Computed values

When ZnO (P63mc) with P on 6.25% of the Zn sites (2.6×10²¹ cm⁻³) (periodic array of neutral dopants, at the undoped r2SCAN lattice, site symmetry m) is calculated with r2SCAN (remark: not checked against measurements), the mean nearest-neighbour distance of phosphorus is 2.038 Å, the minimum nearest-neighbour distance of P is 1.604 Å, the largest distance from P to a nearest neighbor is 3.285 Å, the shift of P away from its nominal lattice site is 0.19 Å, the ⟨d$_{NN}$⟩ of the replaced atom in the pure host is 1.973 Å and the average relative lattice constant change expected on relaxing the supercell is -0.028 %. When gold diffusing by the vacancy mechanism in NbC (space group Fm$\bar{3}$m) (on Nb's site, paired with a vacancy of Nb) is calculated with optB86b-vdW on r2SCAN geometries (remark: the same calculation in r2SCAN missed its lab check; an upper bound), the extrinsic diffusion activation energy (fixed vacancy concentration) is 2.35 eV. When Be on B's site next to N on B's site in h-BN (space group P63/mmc) (at the measured lattice, charge 0, Cs symmetry, atom: the defect's N, with 3 N as neighbours) is calculated with r2SCAN, the Einstein frequency along the stiffest axis (all other atoms fixed) is 1106 cm⁻¹, the Einstein-oscillator wavenumber ν̃_E for one atom vibrating along its second-stiffest axis in an otherwise rigid lattice is 1029 cm⁻¹ and the lowest principal Einstein frequency of the atom with the rest of the lattice held fixed is 137 cm⁻¹. When a C atom (bonded to O and W, and to O of the surface) of intact adsorbed W(CO)6 on clean m-ZrO$_2$($\bar{1}$11) (coverage 0.75 per nm²) is calculated with r2SCAN ΔSCF on r2SCAN+rVV10 geometries (remark: its lab check passed, but had no case like this; less sure, as electrons probably drifted into a level that the hole pulls down), the C 1s core-level binding energy (CLBE, from the surface's pre-adsorption vacuum level, aligned to one measured peak) is 292.06 eV. When a rocksalt MgO/ZnO (110) superlattice (3 and 1 cation planes in turn, stress-free, space group Pmmm, pseudocubic axes a ≤ b, single domain at 0 K and fixed strain) is calculated with LDA (remark: not checked against measurements; r2SCAN+rVV10 misses the rise in permittivity seen in real (Be,Mg)O films), the finite-field dielectric constant along the stacking direction between ±1 MV/cm is 11.5, the ΔP$_⊥$ at an out-of-plane field of 1 MV/cm is 0.93 μC cm⁻² and the energy-storage density W at E = 1 MV/cm (E ⊥ layers) is 0.46 J/cm³. When 4H-SiC (P63mc) with Se on 1.56% of the C sites (7.6×10²⁰ cm⁻³) (periodic array of neutral dopants, site beside 4 Si (hexagonal), at the undoped r2SCAN lattice, site symmetry m, no spin-orbit coupling) is calculated with TASK on r2SCAN geometries (remark: not checked against measurements; another form is close in energy, and other methods may prefer it; one dopant per cell can't show mixed charge states), the number of free carriers per dopant atom in the host bands is 0.00. We ran B3LYP-D4/C-PCM on the first intermediate in the aqueous cleavage of the Si-O bond of Si(OH)2F-OH by water (3 further explicit waters, in pure water, associative path; at this point: adduct) and found that its internuclear distance of the scissile Si–O bond to the leaving group is 1.678 Å. We ran LAK on r2SCAN geometries on a Ga atom (bonded to 4 O; 3.56 Å from the defect) at an O vacancy (charge 0; the missing O was bonded to 1 In and 2 Ga; nearest metals Ga at 1.3 Å, Ga at 1.8 Å, In at 2.4 Å, Ga at 3.3 Å and Ga at 3.6 Å) in indium gallium oxide (amorphous, 1 In per 5 Ga) (remark: such values missed their lab check; a learned potential made the glass) and found that its ⁷¹Ga quadrupole coupling C_Q (eQV_zz/h) is -22.8 MHz. We ran RPBE//r2SCAN+rVV10 on the reaction Zr(CH3)3* + F* → Zr vacancy + ZrF(CH3)3(g) at a top Zr atom (originally bonded to 6 F; already out on the surface, 6.4 Å from its lattice site) on fluorinated ($\bar{1}$11) surface of monoclinic ZrO$_2$ with 18.0 F atoms per nm² (in a rebuilt form of the surface, 1.33 nm² cell) (remark: not checked against measurements; the last uptake includes an O atom's return to its site; the surface has many rebuilt forms, and lower ones may exist; the surface is metastable, as it has a lower form) and found that its desorption energy (E$_{des}$) of the etch product is 0.59 eV. When an unsupported 10-cation-layer (111) slab cleaved from ferroelectric o-HfO$_2$ (Pca21) (polar axis c, with 1 × (OH⁻ added on the positive face and H⁺ added on the negative face) per 45 Å² cell) is calculated with r2SCAN+rVV10 (remark: not checked against measurements), the percent change in the distance between cation planes 7 and 8 with respect to the bulk (counting from the positively polarized surface) is 0.0 %, the percent change in the distance between cation planes 8 and 9 with respect to the bulk (counting from the positively polarized surface) is 0.1 % and the percent change in the distance between cation planes 9 and 10 with respect to the bulk (counting from the positively polarized surface) is -0.4 %. When a free-standing slab model of the anatase (I41/amd) TiO$_2$ (101) surface containing 6 cation layers (2×1 cell, bare, doped with 2 Dy for Ti and 1 O vacancy per 39 Å² cell, dopants in the second cation layer) is calculated with r2SCAN on r2SCAN+rVV10 geometries (remark: the same calculation in r2SCAN+rVV10 missed its lab check), the segregation energy per Dy atom from the film center, negative if favored is -0.198 eV per Dy. When an adlayer of EtCp on Ir(100) (1.19 nm² cell) is calculated with optB88-vdW//rev-vdW-DF2 (remark: not checked against measurements; a forced packing, past saturation), the integral formation energy per adsorbate at 4.2 nm⁻², CH$_4$(g)/H$_2$(g) references is 5.60 eV. We ran LAK on r2SCAN geometries on an In atom (neighbours O at 2.09, 2.10 and 2.13 Å; nearest metal Ga at 3.29 Å; 1.86 Å from the defect) with the most spin in its sphere at an O vacancy holding one H (charge 0; as H on metal; the missing O was bonded to 3 In and 1 Zn; nearest metals In at 1.9 Å, In at 2.4 Å, Zn at 2.5 Å, In at 2.6 Å and Zn at 3.6 Å) in amorphous In-Ga-Zn-O (In:Ga:Zn = 4:2:3) (remark: a learned potential made the glass; it may ionize in a larger cell; this form is never the stable one in HSE06) and found that its site-projected s spin magnetisation (PAW sphere) is 0.218 electrons, its n$_p$↑ − n$_p$↓ within the atomic PAW sphere is 0.100 electrons and its on-site d spin population (PAW sphere) is -0.011 electrons. When α-Ga2O3 (R-3c) with Ce on 3.12% of the Ga sites (1.3×10²¹ cm⁻³) (periodic array of neutral dopants, at the undoped r2SCAN lattice, no spin-orbit coupling) is calculated with LAK on r2SCAN geometries (remark: not checked against measurements; dopant states pin the Fermi level, so the carrier count is an estimate; the valence band edge is ill-defined), the mean energy of the third-lowest majority-spin Ce f level in the conduction band (above the valence band edge) is 6.39 eV, the bottom of the third-lowest majority-spin Ce f level in the conduction band (above the valence band edge) is 6.36 eV, the top of the third-lowest majority-spin Ce f level in the conduction band (above the valence band edge) is 6.42 eV, the filling of the third-lowest majority-spin Ce f level in the conduction band is 0.0 % and the share on Ce of the third-lowest majority-spin Ce f level in the conduction band is 95 %. When gaseous SiH3(hfac) (name: (hexafluoroacetylacetonato)silane) is calculated with G0W0@ωB97X-D3(BJ)//ωB97X-D3(BJ), the binding energy of occupied level 1, counted from the highest, with levels of like energy grouped is 10.7 eV, the binding energy of occupied level 2, counted from the highest, with levels of like energy grouped is 11.2 eV, the binding energy of occupied level 3, counted from the highest, with levels of like energy grouped is 12.3 eV, the binding energy of occupied level 4, counted from the highest, with levels of like energy grouped is 13.2 eV, the binding energy of occupied level 5, counted from the highest, with levels of like energy grouped is 13.8 eV and the binding energy of occupied level 6, counted from the highest, with levels of like energy grouped is 14.9 eV. We ran r2SCAN on a Zn atom (bonded to 4 O; to 5 O without the defect; 3.76 Å from the defect) at an O vacancy holding one H (charge -1; as H on metal; the missing O was bonded to 4 Zn; nearest metals Zn at 1.8 Å, Zn at 1.9 Å, Zn at 2.1 Å, Zn at 2.1 Å and Ga at 3.5 Å) in amorphous In-Ga-Zn-O (In:Ga:Zn = 5:1:6) (remark: such values missed their lab check; a learned potential made the glass; it may ionize in a larger cell; metals trap two of the electrons, and in HSE06 such forms are almost never as stable as charge +1) and found that its QCC C_Q for Zn-67 is -18.1 MHz and its asymmetry η$_Q$ of the quadrupole coupling tensor is 0.57.